Computed values

r²SCAN+rVV10 gives triclinic AgBiP2S6 (P-1) a volumetric mass density of 4.33 g/cm3, an energy above the convex hull of competing phases of -11 meV/atom and a cohesive energy per atom of 3.48 eV atom⁻¹.

r²SCAN+rVV10 gives trigonal PbPd2O6 (P-31m) a volumetric mass density of 8.16 g/cm3, an energy above the convex hull of competing phases of 5 meV/atom and a cohesive energy per atom of 3.91 eV atom⁻¹.

r²SCAN+rVV10 gives orthorhombic LiCoN (Pnma) a volumetric mass density of 4.47 g/cm3, an energy above the convex hull of competing phases of 23 meV/atom and a cohesive energy per atom of 4.08 eV atom⁻¹.

DFT-r2SCAN predicts that trigonal LuCuTeSe (P3m1) has a volumetric mass density of 7.38 g/cm3, an energy above the convex hull of competing phases of 58 meV/atom and a cohesive energy per atom of 4.42 eV atom⁻¹.